With DFT (PBEsol), we obtain for antimony as a solute on the (100) face of Cu (copper) in Fm3̄m (Sb incorporated in the step-edge row by replacing one Cu, Sb–Sb spacing 7.6 Å along the step, steps running along [011] between 11.4 Å terraces on non-reconstructed vicinal (9 1̄ 1)) (remark: converged only to about 0.04 eV) a work function change relative to the clean surface of 0.04 eV.
With DFT (PBEsol), we obtain for the solute Pd on the (110) surface of Mo in Im-3m (unreconstructed, with the step along [1-11], on the vicinal (5 4 -1) surface with terraces 11.5 Å wide, one Pd per 8.1 Å of step, with Pd in place of a step-edge Mo atom) (remark: converged only to about 0.04 eV) a work function change relative to the clean surface of 0.02 eV.
Calculations on atomic C_ads on the (110) face of NiAl (nickel monoaluminide) in Pm3̄m (stepped (5 4 1̄) surface, unreconstructed, step direction [11̄1], 10.5 Å terrace width, C midway across the terrace with 9.9 Å of step per C, bonded to 2 Ni and 2 Al on the terrace) with DFT (PBEsol) (remark: converged only to about 0.04 eV) yield a work function change relative to the clean surface of -0.01 eV.